First-principles data

DD-PBE0 on HSE06 geometries gives the (Sc_{Al} + Si_{Al}) complex in wurtzite AlN (charge 0, spin 1/2, about C1 symmetry, nucleus: Al with 4 N at 1.87 to 1.90 Å, 5.32 Å from the atom with the most spin) (remark: the isotropic part lacks core polarization) an isotropic ²⁷Al hyperfine coupling a of 33.9 MHz and an axial ²⁷Al hyperfine coupling b (A∥ = a + 2b) of 1.21 MHz.